Simulation summary

[r²SCAN+rVV10] α-cristobalite SiO2(101) with 4.9 single silanols per nm², reaction O-Hf(OEt)3* → O-Hf(OH)(OEt)2* + CH2=CH2 (alkene elimination; following O-H* + Hf(OEt)4 → O-Hf(OEt)3* + EtOH; the grafted Hf is bonded to one O and one OH of the surface), 1.63 nm² cell (remark: not checked against measurements): reaction energy to the separated products = 0.95 eV, overall reaction energy to separated products, best site found = 0.87 eV, surface reaction energy excluding product desorption = 0.62 eV, energy cost of desorbing the gaseous product from the surface = 0.32 eV
[RPBE//rev-vdW-DF2] dissociation step *CH2CH → *CH2 + *CH on the (10-11) facet of Ru (remark: not checked against measurements): energy of reaction with all species adsorbed separately = -0.83 eV